First-principles data

crystal & symmetry & system & method & remark & result & lab value \\
\hline
Zn5S2SeTe2 & Imm2 & - & Stillinger-Weber (force field) & - & volume per atom 23.9 A^3/atom & - \\
NbVCO & R3m & (11-20) surface, 9.1 Å film & r²SCAN & - & calculated VBM–CBM gap 0.00 eV & - \\
WMo$_5$ (100) & P2/m & slab thickness = 5.4 Å & DFT-LDA & - & E$_{vac}$ − E$_F$ 3.77 eV & - \\
anti-NiAs-type NbN & - & neutral native N interstitial ($\mathrm{N_{i}}$), 36-atom host supercell, N-rich regime & GGA-PBEsol & - & E$_{form}$ 4.04 eV & - \\
Sn2Pb3Ge3Te2Se6 & Cm & - & r2SCAN+rVV10 & doubtful: it includes the strain energy of another functional's geometry & formation energy -0.34 eV per atom & - \\
SnPb3Se4 & Pm-3m & - & GGA-PBE & doubtful: the cell and its end members may not have kept one structure & formation energy referenced to the Fm$\bar{3}$m phases of SnSe and PbSe 3.754 meV/atom & - \\
A-type Sc$_2$O$_3$ (0001) & - & slab thickness = 16.6 Å & DFT-LDA & - & ionisation energy 7.35 eV & - \\
Ag$_2$NiSn (100) & Pmn2$_1$ & slab thickness = 9.1 Å & SevenNet-l3i5 (machine-learned potential) & - & surface energy σ 0.77 J/m^2 & - \\
ordered In$_{0.5}$Ga$_{0.5}$Se & P6$_3$mc & sheet, 2 monolayers & PBE+D3(BJ) & - & ⟨d$_{NN}$⟩ 2.572 Å; geometric thickness (center to center of the outermost atoms) 13.34 Å; mean interlayer distance 8.214 Å & - \\
Sc$_2$GaN$_3$ (100) & Cmc2$_1$ & slab thickness = 16.1 Å & HSE & - & ionisation energy 3.40 eV & - \\
PtNi & C2/m & - & GGA-PBE & - & volume per atom 13.4 A^3/atom & - \\
TaNbO5 & P21/m & (010) surface, 9.6 Å film & GGA-PBE & - & ionisation energy 6.13 eV & - \\
PbBi (110) & P4/mmm & slab thickness = 4.9 Å & GGA-PBEsol & - & ⟨d$_{NN}$⟩ 3.188 Å; slab thickness between the outermost nuclei 2.158 Å; shortest interatomic distance d$_{min}$ 3.118 Å & - \\
rocksalt MnO & - & neutral native O interstitial ($\mathrm{O_{i}}$), 32 atoms per supercell & GGA-PBEsol & not the ground state & N(E) within ~0.4 eV of E$_F$ 0.613 states/eV per atom; spin polarization P close to the Fermi level 22.76 %; M$_{tot}$ per cell 68.7 Bohr magnetons & - \\
trigonal Ti$_2$C (11$\bar{2}$0) & R$\bar{3}$m & slab thickness = 4.6 Å & DFT-LDA & - & surface energy σ 3.42 J/m^2 & - \\
ordered Mo$_{0.5}$W$_{0.5}$B$_4$ & P$\bar{1}$ & - & r²SCAN & - & N(E) within ~0.4 eV of E$_F$ 0.091 states/eV per atom & - \\
Ti$_5$Nb & P6/mmm & - & GGA-PBE & - & N(E) within ~0.4 eV of E$_F$ 1.340 states/eV per atom & - \\
MgHgSeTe (11$\bar{2}$0) & R3m & slab thickness = 8.9 Å & r²SCAN & - & electron affinity χ 3.90 eV & - \\
TiNb$_2$N$_3$ & P2$_1$/m & Bi replacing Ti ($\mathrm{Bi_{Ti}}$), substitution level 1/4 & r²SCAN & - & substitution energy 8.05 eV & - \\
ordered Cd$_{0.5}$Zn$_{0.5}$O & - & (11-20) film, around 8 Å in thickness, indices relative to the ordered structure's axes, outermost Cd exchanged for Sn & HSE06@PBE & - & electron affinity χ 3.98 eV & - \\
GaAs (110) & - & slab thickness = 6.1 Å & PBE+D3(BJ) & - & electron affinity χ 4.63 eV & electron affinity 4.07 eV (single crystal, (110) face, photoelectric threshold minus gap) \\
InGa$_2$AsSb$_2$ (11$\bar{2}$0) & P3m1 & slab thickness = 4.3 Å & PBE+D4 & - & ionisation energy 4.80 eV & - \\
α-Si3N4 & P31c & C substituting for N (site 1 of 4), 1 in 16 & GGA-PBEsol & - & lattice parameter a 7.790 Å; lattice constant c 5.671 Å; mean dopant–neighbour distance over the 3 closest atoms 1.819 Å; change in average atomic volume 1.442 % & - \\
MnTaSe2Te2 & P-6m2 & - & rVV10 & not the ground state & N(E) within ~0.4 eV of E$_F$ 0.662 states/eV per atom; spin polarization P close to the Fermi level -7.50 %; maximum local spin moment 2.688 Bohr magnetons & - \\